r2SCAN with a full core hole predicts that an O atom (neighbours Zn at 2.02 Å (which has 4 O), Zn at 2.04 Å (4 O), In at 2.18 Å (5 O), In at 2.21 Å (6 O)) in amorphous multicomponent oxide with In, Ga and Zn cations in a mole ratio of 5:1:3 (defect-free, quenched sample 3, 1 eV broadening, energy scale calibrated to ZnO's measured peak) (remark: not checked against measurements; a learned potential made the glass) has a peak absorption cross section at the oxygen K edge (1st peak out of 5) of 0.92 Mb, an O K-edge absorption cross section at the 2nd of 5 peaks of 0.82 Mb, an absolute height of the 3rd of 5 oxygen K-edge absorption peaks of 0.66 Mb, an O K-edge NEXAFS peak height (absolute cross section, 4th of 5 peaks) of 0.47 Mb and an O K-edge NEXAFS peak height (absolute cross section, 5th of 5 peaks) of 0.39 Mb.
LAK with a full core hole on r2SCAN geometries predicts that an O atom (neighbours Ga at 1.86 Å (which has 4 O), In at 2.10 Å (6 O), In at 2.11 Å (6 O)) in amorphous multicomponent oxide with In, Ga and Zn cations in a mole ratio of 4:2:3 (defect-free, quenched sample 3, rearranged to a lower form, 1 eV broadening, energy scale calibrated to ZnO's measured peak) (remark: not checked against measurements; a learned potential made the glass) has a peak absorption cross section at the oxygen K edge (1st peak out of 3) of 0.91 Mb, an O K-edge absorption cross section at the 2nd of 3 peaks of 0.70 Mb and an absolute height of the 3rd of 3 oxygen K-edge absorption peaks of 0.87 Mb.
r2SCAN with a full core hole predicts that an O atom (of a hydroxyl; neighbours Zn at 1.94 Å (which has 3 O), Zn at 2.01 Å (4 O), Zn at 2.15 Å (4 O); H at 0.994 Å; 0.99 Å from the defect) at interstitial H (charge +1; as a hydroxyl; nearest metals Zn at 2.4 Å, Zn at 2.5 Å, Zn at 2.5 Å, Zn at 2.6 Å and Ga at 2.8 Å) in amorphous multicomponent oxide with In, Ga and Zn cations in a mole ratio of 1:3:6 (1 eV broadening, energy scale calibrated to ZnO's measured peak) (remark: not checked against measurements; a learned potential made the glass) has a peak absorption cross section at the oxygen K edge (1st peak out of 2) of 1.01 Mb and an O K-edge absorption cross section at the 2nd of 2 peaks of 1.80 Mb.
LAK with a full core hole on r2SCAN geometries predicts that an O atom (neighbours Zn at 1.94 Å (which has 4 O), Ga at 1.96 Å (5 O), Zn at 2.03 Å (6 O), Zn at 2.07 Å (5 O)) in amorphous multicomponent oxide with In, Ga and Zn cations in a mole ratio of 2:1:2 (defect-free, quenched sample 3, 1 eV broadening, energy scale calibrated to ZnO's measured peak) (remark: not checked against measurements; a learned potential made the glass) has a peak absorption cross section at the oxygen K edge (1st peak out of 2) of 1.26 Mb and an O K-edge absorption cross section at the 2nd of 2 peaks of 0.81 Mb.
LAK with a full core hole on r2SCAN geometries predicts that an O atom (neighbours Ga at 1.88 Å (which has 5 O), Zn at 1.91 Å (4 O), Ga at 2.00 Å (5 O), In at 2.19 Å (6 O)) in amorphous In-Ga-Zn oxide (In:Ga:Zn = 1:3:2) (defect-free, quenched sample 3, 1 eV broadening, energy scale calibrated to ZnO's measured peak) (remark: not checked against measurements; a learned potential made the glass) has a peak absorption cross section at the oxygen K edge (1st peak out of 2) of 1.17 Mb and an O K-edge absorption cross section at the 2nd of 2 peaks of 0.80 Mb.
r2SCAN with half a core hole gives an O atom (neighbours Zn at 1.93 Å (which has 4 O), Zn at 1.98 Å (4 O), Zn at 2.05 Å (4 O), In at 2.22 Å (6 O); 2.14 Å from the defect) at an O vacancy (charge +2; the missing O was bonded to 3 In and 1 Zn; nearest metals Zn at 1.7 Å, In at 2.6 Å, In at 2.7 Å, In at 2.8 Å and Zn at 3.2 Å) in amorphous In-Zn oxide (In:Zn = 1:3) (1 eV broadening, energy scale calibrated to ZnO's measured peak) (remark: not checked against measurements; a learned potential made the glass; includes a lasting rearrangement of the glass) a peak absorption cross section at the oxygen K edge (1st peak out of 3) of 1.03 Mb, an O K-edge absorption cross section at the 2nd of 3 peaks of 0.95 Mb and an absolute height of the 3rd of 3 oxygen K-edge absorption peaks of 0.66 Mb.
LAK with a full core hole on r2SCAN geometries predicts that an O atom (neighbours Ga at 1.84 Å (which has 4 O), Ga at 1.86 Å (4 O), In at 2.18 Å (5 O)) in amorphous InGaZnO4 (cooled at 270 K/ps) (defect-free, quenched sample 4, 1 eV broadening, energy scale calibrated to ZnO's measured peak) (remark: not checked against measurements; a learned potential made the glass) has a peak absorption cross section at the oxygen K edge (1st peak out of 2) of 0.98 Mb and an O K-edge absorption cross section at the 2nd of 2 peaks of 1.09 Mb.
LAK with a full core hole on r2SCAN geometries gives an O atom (of a hydroxyl; neighbours In at 2.14 Å (which has 6 O), In at 2.34 Å (6 O), In at 2.43 Å (5 O); H at 0.969 Å; 0.97 Å from the defect) at interstitial H (charge +1; as a hydroxyl; nearest metals In at 2.5 Å, In at 2.8 Å, In at 2.9 Å, In at 3.1 Å and In at 3.1 Å) in amorphous multicomponent oxide with In, Ga and Zn cations in a mole ratio of 3:1:1 (1 eV broadening, energy scale calibrated to ZnO's measured peak) (remark: not checked against measurements; a learned potential made the glass) a peak absorption cross section at the oxygen K edge (1st peak out of 3) of 1.38 Mb, an O K-edge absorption cross section at the 2nd of 3 peaks of 0.75 Mb and an absolute height of the 3rd of 3 oxygen K-edge absorption peaks of 0.49 Mb.
LAK with a full core hole on r2SCAN geometries gives an O atom (neighbours In at 2.05 Å (which has 6 O), In at 2.11 Å (6 O), In at 2.20 Å (6 O), In at 2.23 Å (6 O)) in non-crystalline In2O3 (defect-free, quenched sample 4, 1 eV broadening, energy scale calibrated to ZnO's measured peak) (remark: not checked against measurements; a learned potential made the glass) a peak absorption cross section at the oxygen K edge (1st peak out of 3) of 0.99 Mb, an O K-edge absorption cross section at the 2nd of 3 peaks of 0.93 Mb and an absolute height of the 3rd of 3 oxygen K-edge absorption peaks of 0.86 Mb.
r2SCAN with a full core hole predicts that an O atom (neighbours In at 2.11 Å (which has 5 O), In at 2.13 Å (6 O), In at 2.22 Å (5 O)) in amorphous InZnO_x (In/Zn = 1/1) (defect-free, quenched sample 4, 1 eV broadening, energy scale calibrated to ZnO's measured peak) (remark: not checked against measurements; a learned potential made the glass) has a peak absorption cross section at the oxygen K edge (1st peak out of 4) of 1.12 Mb, an O K-edge absorption cross section at the 2nd of 4 peaks of 0.76 Mb, an absolute height of the 3rd of 4 oxygen K-edge absorption peaks of 0.57 Mb and an O K-edge NEXAFS peak height (absolute cross section, 4th of 4 peaks) of 0.36 Mb.
r2SCAN with a full core hole predicts that an O atom (of a hydroxyl; neighbours Zn at 1.99 Å (which has 4 O), Zn at 2.03 Å (4 O), Zn at 2.09 Å (4 O); H at 0.967 Å; 0.97 Å from the defect) at interstitial H (charge +1; as a hydroxyl; nearest metals Zn at 2.5 Å, Zn at 2.5 Å, Zn at 2.5 Å, Ga at 3.2 Å and Ga at 3.2 Å) in amorphous multicomponent oxide with In, Ga and Zn cations in a mole ratio of 1:2:1 (1 eV broadening, energy scale calibrated to ZnO's measured peak) (remark: not checked against measurements; a learned potential made the glass) has a peak absorption cross section at the oxygen K edge (1st peak out of 2) of 1.48 Mb and an O K-edge absorption cross section at the 2nd of 2 peaks of 0.53 Mb.
r2SCAN with half a core hole gives an O atom (neighbours Ga at 1.89 Å (which has 4 O), In at 2.08 Å (4 O), In at 2.18 Å (5 O); 2.12 Å from the defect) at an O vacancy (charge +2; the missing O was bonded to 2 In and 1 Ga; nearest metals In at 2.2 Å, In at 2.4 Å, Ga at 2.8 Å, Ga at 3.1 Å and Ga at 3.4 Å) in amorphous InGaO_x (In/Ga = 1/1) (1 eV broadening, energy scale calibrated to ZnO's measured peak) (remark: not checked against measurements; a learned potential made the glass; includes a lasting rearrangement of the glass) a peak absorption cross section at the oxygen K edge (1st peak out of 6) of 1.07 Mb, an O K-edge absorption cross section at the 2nd of 6 peaks of 0.86 Mb, an absolute height of the 3rd of 6 oxygen K-edge absorption peaks of 0.85 Mb, an O K-edge NEXAFS peak height (absolute cross section, 4th of 6 peaks) of 0.75 Mb, an O K-edge NEXAFS peak height (absolute cross section, 5th of 6 peaks) of 0.57 Mb and an O K-edge NEXAFS peak height (absolute cross section, 6th of 6 peaks) of 0.41 Mb.
r2SCAN with half a core hole predicts that an O atom (neighbours Ga at 1.86 Å (which has 4 O), Ga at 1.92 Å (5 O), In at 2.14 Å (6 O)) in amorphous InGaO_x (In/Ga = 3/1) (defect-free, quenched sample 2, 1 eV broadening, energy scale calibrated to ZnO's measured peak) (remark: not checked against measurements; a learned potential made the glass) has a peak absorption cross section at the oxygen K edge (1st peak out of 5) of 1.02 Mb, an O K-edge absorption cross section at the 2nd of 5 peaks of 0.85 Mb, an absolute height of the 3rd of 5 oxygen K-edge absorption peaks of 0.78 Mb, an O K-edge NEXAFS peak height (absolute cross section, 4th of 5 peaks) of 0.79 Mb and an O K-edge NEXAFS peak height (absolute cross section, 5th of 5 peaks) of 0.54 Mb.
r2SCAN with half a core hole gives an O atom (of a hydroxyl; neighbours Zn at 1.94 Å (which has 4 O), Zn at 2.11 Å (4 O), In at 2.30 Å (6 O); H at 0.975 Å; 0.98 Å from the defect) at interstitial H (charge +1; as a hydroxyl; nearest metals Zn at 2.3 Å, Zn at 2.5 Å, Zn at 2.5 Å, In at 2.6 Å and In at 2.7 Å) in amorphous multicomponent oxide with In, Ga and Zn cations in a mole ratio of 3:1:2 (1 eV broadening, energy scale calibrated to ZnO's measured peak) (remark: not checked against measurements; a learned potential made the glass) a peak absorption cross section at the oxygen K edge (1st peak out of 3) of 0.91 Mb, an O K-edge absorption cross section at the 2nd of 3 peaks of 1.30 Mb and an absolute height of the 3rd of 3 oxygen K-edge absorption peaks of 1.39 Mb.
LAK with a full core hole on r2SCAN geometries gives an O atom (neighbours Ga at 1.80 Å (which has 4 O), Ga at 1.81 Å (4 O), In at 2.60 Å (6 O)) in amorphous In-Ga-Zn oxide (In:Ga:Zn = 2:1:1) (defect-free, quenched sample 2, 1 eV broadening, energy scale calibrated to ZnO's measured peak) (remark: not checked against measurements; a learned potential made the glass) a peak absorption cross section at the oxygen K edge (1st peak out of 3) of 0.97 Mb, an O K-edge absorption cross section at the 2nd of 3 peaks of 0.65 Mb and an absolute height of the 3rd of 3 oxygen K-edge absorption peaks of 0.50 Mb.
r2SCAN with a full core hole predicts that an O atom (neighbours Ga at 1.87 Å (which has 4 O), Ga at 1.89 Å (4 O), Ga at 1.90 Å (5 O); 2.65 Å from the defect) at an O vacancy (charge 0; the missing O was bonded to 3 Ga; nearest metals Ga at 1.5 Å, Ga at 1.6 Å, Ga at 2.5 Å, Ga at 3.3 Å and Ga at 3.3 Å) in amorphous Ga2O3 (1 eV broadening, energy scale calibrated to ZnO's measured peak) (remark: not checked against measurements; a learned potential made the glass) has a peak absorption cross section at the oxygen K edge (1st peak out of 4) of 1.58 Mb, an O K-edge absorption cross section at the 2nd of 4 peaks of 0.70 Mb, an absolute height of the 3rd of 4 oxygen K-edge absorption peaks of 0.67 Mb and an O K-edge NEXAFS peak height (absolute cross section, 4th of 4 peaks) of 0.38 Mb.
LAK with a full core hole on r2SCAN geometries gives an O atom (neighbours Zn at 1.93 Å (which has 4 O), Zn at 1.95 Å (4 O), Zn at 1.99 Å (4 O), Zn at 2.03 Å (3 O); 2.96 Å from the defect) at an O vacancy (charge 0; the missing O was bonded to 1 In, 1 Ga and 1 Zn; nearest metals In at 1.1 Å, Zn at 1.8 Å, Ga at 2.9 Å, Zn at 3.1 Å and Zn at 3.3 Å) in amorphous multicomponent oxide with In, Ga and Zn cations in a mole ratio of 1:1:4 (1 eV broadening, energy scale calibrated to ZnO's measured peak) (remark: not checked against measurements; a learned potential made the glass) a peak absorption cross section at the oxygen K edge (1st peak out of 2) of 1.03 Mb and an O K-edge absorption cross section at the 2nd of 2 peaks of 0.38 Mb.
r2SCAN with half a core hole gives an O atom (neighbours Ga at 1.89 Å (which has 4 O), Zn at 2.17 Å (4 O), In at 2.18 Å (5 O), In at 2.32 Å (5 O); 2.42 Å from the defect) at an O vacancy (charge +2; the missing O was bonded to 2 In, 1 Ga and 1 Zn; nearest metals Zn at 1.9 Å, In at 2.3 Å, In at 2.5 Å, Ga at 2.5 Å and Ga at 3.6 Å) in amorphous multicomponent oxide with In, Ga and Zn cations in a mole ratio of 10:1:1 (1 eV broadening, energy scale calibrated to ZnO's measured peak) (remark: not checked against measurements; a learned potential made the glass) a peak absorption cross section at the oxygen K edge (1st peak out of 3) of 1.12 Mb, an O K-edge absorption cross section at the 2nd of 3 peaks of 1.14 Mb and an absolute height of the 3rd of 3 oxygen K-edge absorption peaks of 0.70 Mb.
r2SCAN with half a core hole predicts that an O atom (neighbours Zn at 1.99 Å (which has 4 O), In at 2.12 Å (5 O), In at 2.16 Å (5 O)) in amorphous multicomponent oxide with In, Ga and Zn cations in a mole ratio of 5:1:6 (defect-free, quenched sample 2, 1 eV broadening, energy scale calibrated to ZnO's measured peak) (remark: not checked against measurements; a learned potential made the glass) has a peak absorption cross section at the oxygen K edge (1st peak out of 4) of 1.10 Mb, an O K-edge absorption cross section at the 2nd of 4 peaks of 0.79 Mb, an absolute height of the 3rd of 4 oxygen K-edge absorption peaks of 0.88 Mb and an O K-edge NEXAFS peak height (absolute cross section, 4th of 4 peaks) of 0.57 Mb.